Simulation summary

With DFT-r2SCAN, we obtain for a neutral As vacancy defect in Ta$_{3}$As (space group P1, triclinic) (32-site supercell) an average outward displacement of the defect's nearest neighbors of -0.117 Å and a max. displacement of host atoms of 0.293 Å.

Calculations on a neutral Zn vacancy defect (7-fold site) in Ca$_{2}$Au$_{3}$Zn$_{6}$ (space group P31m, trigonal) (33-site supercell) with DFT-r2SCAN yield an average outward displacement of the defect's nearest neighbors of 0.000 Å and a max. displacement of host atoms of 0.055 Å.

With DFT-r2SCAN, we obtain for a neutral Sc vacancy (8-fold site) in Sc3CoCu2 (space group Cmmm) (24-atom cell) an average outward displacement of the defect's nearest neighbors of 0.441 Å and a max. displacement of host atoms of 0.535 Å.

Calculations on a neutral Mg vacancy defect (site 1 of 2) in Mg$_{2}$HgZnTe$_{4}$ (space group Pm, monoclinic) (32-site supercell) with DFT-r2SCAN yield an average outward displacement of the defect's nearest neighbors of -0.185 Å and a max. displacement of host atoms of 0.311 Å.

With DFT-r2SCAN, we obtain for a neutral Pt vacancy defect in PtCu$_{3}$ (space group Pm$\bar{3}$m, cubic) (32-site supercell) an average outward displacement of the defect's nearest neighbors of -0.046 Å and a max. displacement of host atoms of 0.046 Å.

With DFT-r2SCAN, we obtain for a neutral S vacancy defect in Sn$_{4}$S$_{3}$Se$_{4}$Te (space group R3m, rhombohedral) (24-site supercell) an average outward displacement of the defect's nearest neighbors of 0.110 Å and a max. displacement of host atoms of 0.539 Å.

Calculations on a neutral S vacancy defect (site 4 of 4) in Pt$_{4}$S$_{4}$Se$_{3}$Te (space group P3m1, trigonal) (36-site supercell) with r2SCAN+rVV10 yield an average outward displacement of the defect's nearest neighbors of 0.002 Å and a max. displacement of host atoms of 0.098 Å.

Calculations on a neutral Al-on-Sc antisite defect in ScAlCl$_{6}$ (space group R3, rhombohedral) (32-site supercell) with r2SCAN+D3(BJ) yield an average outward displacement of the defect's nearest neighbors of -0.152 Å and a max. displacement of host atoms of 0.170 Å.

With DFT-PBEsol, we obtain for a neutral Se-on-Ga antisite defect in Cr$_{2}$GaSe$_{4}$ (space group Fd$\bar{3}$m, cubic) (28-site supercell) an average outward displacement of the defect's nearest neighbors of 0.139 Å and a max. displacement of host atoms of 0.184 Å.

With DFT-r2SCAN, we obtain for a neutral Ga vacancy defect (4-fold site) in LaRuNiGa$_{2}$ (space group P4/nmm, tetragonal) (30-site supercell) (remark: doubtful: the cell's symmetry or starting geometry may have kept it from a lower structure) an average outward displacement of the defect's nearest neighbors of -0.774 Å and a max. displacement of host atoms of 0.781 Å.

With DFT-PBEsol, we obtain for a neutral In-on-Sb antisite defect (site 1 of 2) in In$_{5}$AsSb$_{4}$ (space group C2/m, monoclinic) (30-site supercell) an average outward displacement of the defect's nearest neighbors of 0.091 Å and a max. displacement of host atoms of 0.121 Å.

Calculations on a neutral Au vacancy in Pd5Au2Ag (space group Pbam) (32-atom cell) with DFT-r2SCAN yield an average outward displacement of the defect's nearest neighbors of -0.047 Å and a max. displacement of host atoms of 0.127 Å.

Calculations on a neutral C vacancy defect (site 1 of 2) in ZrTi$_{5}$C$_{6}$ (space group C2/m, monoclinic) (36-site supercell) with DFT-r2SCAN yield an average outward displacement of the defect's nearest neighbors of 0.091 Å and a max. displacement of host atoms of 0.116 Å.

With DFT-r2SCAN, we obtain for a neutral Ru vacancy defect in Y$_{2}$Ru$_{3}$Cu (space group R$\bar{3}$m, rhombohedral) (24-site supercell) an average outward displacement of the defect's nearest neighbors of -0.008 Å and a max. displacement of host atoms of 0.067 Å.

Calculations on a neutral Al-on-Ga antisite defect in CrGaAl$_{2}$ (space group I4/mmm, tetragonal) (32-site supercell) with DFT-r2SCAN yield an average outward displacement of the defect's nearest neighbors of -0.002 Å and a max. displacement of host atoms of 0.013 Å.

Calculations on a neutral O vacancy defect in Rb$_{5}$NaO$_{2}$Te (space group P4/mmm, tetragonal) (36-site supercell) with DFT-r2SCAN yield an average outward displacement of the defect's nearest neighbors of 0.333 Å and a max. displacement of host atoms of 0.333 Å.